Simulation summary

When the coincidence interface of Rh(111) with Al-terminated α-Al2O3(0001) (matched at 3:1 surface cells, rotated by 30°, Al2O3 strained by -2.2% and -2.2%) is calculated with DFT-r2SCAN (remark: an idealized interface), the closest Rh-Al contact distance between the two sides of the interface is 2.54 Å and the closest Rh-O contact distance between the two sides of the interface is 2.46 Å.